Simulation summary

calcite-type gallium orthoborate, fluorine-on-oxygen substitution
functional: the study of a defect in HSE06 (with r²SCAN's lattice and size correction)
donor level below the CBM (HSE06): 0.31 eV
defect acceptor charge transition level (CTL) relative to E<sub>V</sub> from the HSE06 hybrid functional: 5.94 eV
ionisation energy of the defect's deepest level with respect to the nearer band edge (HSE06): 0.31 eV